First-principles data

## amorphous 5:1:6 indium-gallium-zinc oxide, In atom (bonded to 6 O; 2.73 Å from the defect) at interstitial H (charge +1; as a hydroxyl; nearest metals Zn at 2.6 Å, In at 2.7 Å, In at 2.7 Å, In at 2.9 Å and Zn at 2.9 Å)
LAK on r²SCAN geometries results
remark: such values missed their lab check, which had only other elements; a learned potential made the glass
¹¹⁵In NMR quadrupolar coupling parameter C_Q: -190 MHz

## a-InGaO (In:Ga = 1:5), O atom (bonded to 3 Ga; 3.48 Å from the defect) at interstitial H (charge -1; as a hydroxyl; nearest metals Ga at 2.3 Å, Ga at 2.4 Å, In at 2.6 Å, Ga at 2.8 Å and Ga at 3.0 Å)
HSE06 on r²SCAN geometries results
remark: such values missed their lab check; a learned potential made the glass; metals trap two of the electrons, and in HSE06 such forms are almost never as stable as charge +1
oxygen-17 quadrupolar coupling C_Q: 6.44 MHz

## initially bare Ge(100), with buckled dimers (p(2×2)), after adsorbing 6.3 F per nm², reaction F(g) → F(surface), 1.28 nm² cell
HSE06//r²SCAN+rVV10 results
remark: r2SCAN+rVV10 missed its lab check on metals
mean differential reaction energy over the range from zero to this coverage: -4.41 eV

## non-defect Hf-O bond near the interface of a-In<sub>2</sub>O<sub>3</sub> covered by a-HfO<sub>2</sub>, 2.0 Å into the amorphous HfO2 from interface 1, total charge 0, reaction: Hf-O + H2 → Hf-H + H-O
HSE06 hybrid DFT results
remark: one path at one site in one model; may include a change elsewhere in the stack; not checked against measurements
forward barrier height: 0.86 eV
backward barrier: 0.57 eV
ΔE<sub>rxn</sub>: 0.29 eV